Computed values

- NpMn2Ge2 (neptunium manganese germanide) [I4/mmm, #139]: DFT-r2SCAN unscreened plasma energy of free electrons 1.69 eV, lowest plasmon 15.78 eV, sunlight absorbed by an opaque piece 50 %, daylight through a 10 nm film 26 %, mean interband ε2 from 800 to 2500 nm 29
- Th3P4-type La3Te4: r2SCAN+rVV10 unscreened plasma energy of free electrons 2.08 eV, lowest plasmon 15.01 eV, sunlight absorbed by an opaque piece 69 %, daylight through a 10 nm film 49 %, mean interband ε2 from 800 to 2500 nm 5.2
- Zr3Cu4Sn6 intermetallic [I4/mmm, #139]: DFT-r2SCAN unscreened plasma energy of free electrons 3.26 eV, least unscreened plasma energy over polarisations 2.22 eV, lowest plasmon 15.11 eV, sunlight absorbed by an opaque piece 42 %, daylight through a 10 nm film 20 %, width of hyperbolic range 0.00 eV
- Ir3ZnAl2 intermetallic [P4/mmm, #123]: DFT-r2SCAN unscreened plasma energy of free electrons 5.97 eV, least unscreened plasma energy over polarisations 5.44 eV, sunlight absorbed by an opaque piece 44 %, daylight through a 10 nm film 33 %, mean interband ε2 from 800 to 2500 nm 15